{"compound": "gas-phase ion-pair formation e⁻ + BCl2(OEt) → BCl(OEt)⁺ + Cl⁻ + e⁻", "method": "B2GP-PLYP-D3(BJ)//ωB97X-D3(BJ)", "remark": "not checked against measurements", "0 K thermochemical threshold energy [eV]": 7.91}
{"compound": "Cl-passivated Ge(111) (one Cl per top-layer Ge)", "system": "recoil ejection of Cl from the surface, chlorine at the very top of the slab, attached through 1 Cl–Ge bond, recoiling perpendicularly outward, 0 K, 1.25 nm² cell", "method": "HSE06 on r²SCAN geometries", "remark": "the same calculation in r2SCAN missed its lab check on differences between elements' cohesive energies", "ΔE for removal of neutral Cl to infinity (all atoms frozen) [eV]": 3.46}
{"compound": "gaseous V(O)Me2", "system": "name: dimethyloxovanadium", "method": "ωB97X-D3(BJ)", "zero-point vibrational energy (ZPVE) [eV]": 1.969}
{"compound": "gas-phase dissociative ionization e⁻ + FeCpH(CO)2 → FeCpH(CO)⁺ (rearranged) + CO + 2 e⁻", "method": "PBE0-D3(BJ)//ωB97X-D3(BJ)", "remark": "not checked against measurements", "0 K thermochemical threshold energy [eV]": 8.58}